With r2SCAN+rVV10, we obtain for Sc-doped wurtzite AlN with Sc on 16.7% of cation sites ((0001) film at -3% biaxial strain, one quasi-random Al40Sc8N48 cell, single domain) (remark: not checked against measurements) a piezoelectric constant d33,f of a clamped film (along its normal) of 3.27 pm/V. With DFT-PBEsol, we obtain for polar o-ZrO₂ co-doped on the cation sublattice with Gd (12.5%) and Ta (12.5%) (stress-free, one quasi-random Zr24Gd4Ta4O64 cell, single domain, axis 1 the long one and 3 along the polarization as counted from fluorite) (remark: not checked against measurements) a piezoelectric constant d33,f of a clamped film (along c) of -5.62 pm/V. With DFT-PBEsol, we obtain for La-doped wurtzite Al₀.₆₇Sc₀.₃₃N with La on 8.33% of cation sites ((0001) film at -2% biaxial strain, one quasi-random Al28Sc16La4N48 cell, single domain) (remark: the same calculation in r2SCAN+rVV10 missed its lab check) a piezoelectric constant d33,f of a clamped film (along its normal) of 9.23 pm/V. With DFT-PBEsol, we obtain for polar orthorhombic (Pca21) HfO2 with La on 6.25% of the cation sites and Ta on 6.25% of the cation sites ((001) film at +2% biaxial strain, one quasi-random Hf28La2Ta2O64 cell, single domain, axis 1 the long one and 3 along the polarization as counted from fluorite) (remark: not checked against measurements) a piezoelectric constant d33,f of a clamped film (along its normal) of -6.92 pm/V. With DFT-r2SCAN, we obtain for polar orthorhombic (Pca21) ZrO₂ with Ge on 6.25% of the cation sites ((001) film at 0% biaxial strain, one quasi-random Zr30Ge2O64 cell, single domain, axis 1 the long one and 3 along the polarization as counted from fluorite) (remark: not checked against measurements) a piezoelectric constant d33,f of a clamped film (along its normal) of -4.61 pm/V. With DFT-r2SCAN, we obtain for polar orthorhombic (Pca21) HfO2 with Si on 6.25% of the cation sites (stress-free, one quasi-random Hf30Si2O64 cell, single domain, axis 1 the long one and 3 along the polarization as counted from fluorite) (remark: not checked against measurements) a piezoelectric constant d33,f of a clamped film (along c) of -5.57 pm/V. Calculations on Y-doped wurtzite AlN with Y on 16.7% of cation sites ((0001) film at +1% biaxial strain, one quasi-random Al40Y8N48 cell, single domain) with DFT-r2SCAN (remark: the same calculation in r2SCAN+rVV10 missed its lab check) yield a piezoelectric constant d33,f of a clamped film (along its normal) of 7.02 pm/V. With r2SCAN+rVV10, we obtain for wurtzite AlN with Mg on 16.7% of the cation sites and Si on 16.7% of the cation sites ((0001) film at +1% biaxial strain, one quasi-random Al32Mg8Si8N48 cell, single domain) (remark: this method missed its lab check) a piezoelectric constant d33,f of a clamped film (along its normal) of 5.12 pm/V.